Computed values

cassiterite (tin(IV) oxide), technetium on the tin site (Tc_Sn), μ_tot(q = +2) = 1 μB, μ_tot(q = +1) = 2 μB by r²SCAN (remark: such values missed their lab check) => relaxation energy (charge +2, from the geometry of charge +1) 0.65 eV, Huang Rhys factor (charge +2, from the geometry of charge +1) 12, effective phonon energy (charge +2, along the +2/+1 configuration coordinate) 46 meV, relaxation energy (charge +1, from the geometry of charge +2) 0.67 eV, Huang Rhys factor (charge +1, from the geometry of charge +2) 12, effective phonon energy (charge +1, along the +2/+1 configuration coordinate) 47 meV
a-In-Zn-O (cation ratio In:Zn = 5:1), In atom (bonded to 5 O; 3.56 Å from the defect) at an O vacancy holding one H (charge +1; as H on metal; the missing O was bonded to 3 In; nearest metals In at 1.9 Å, In at 2.0 Å, In at 2.1 Å, In at 3.6 Å and In at 3.7 Å) by HSE06 on r²SCAN geometries (remark: such values missed their lab check, which had only other elements; a learned potential made the glass) => quadrupole coupling C_Q of ¹¹⁵In -441 MHz